Electrons in LuMoO4Cl in P-1 was studied in r²SCAN with spin–orbit coupling, where its Seebeck coefficient at room temperature and a carrier concentration of 1e+18 cm⁻³ equals -576 uV/K, its Seebeck coefficient at room temperature and a carrier concentration of 1e+19 cm⁻³ equals -379 uV/K, its Seebeck coefficient at room temperature and a carrier concentration of 1e+20 cm⁻³ equals -191 uV/K and its Seebeck coefficient at room temperature and a carrier concentration of 1e+21 cm⁻³ equals -58 uV/K.